Q: What does r2SCAN+D3(BJ) give for a (100)-oriented LaRhSb₂ surface in P4/nmm, tetragonal (13.1 Å thick)?
A: The WF is 3.67 eV.

Task: estimate the DFT-HSE06 result for the (100) surface of AuAg5Zn6 in C2/m (13.5 Å film) (remark: doubtful: the k-mesh, or the interpolation on it, may be too coarse).
Answer: WF 4.67 eV

Q: What does DFT-PBEsol give for a (110)-oriented Sc₂HfIn₃ surface in P4/mmm, tetragonal (4.5 Å thick)?
A: The WF is 3.78 eV.

Task: estimate the GAM result for a (110)-oriented V₃Ir surface in Fm3̄m, cubic (6.3 Å thick).
Answer: WF 4.50 eV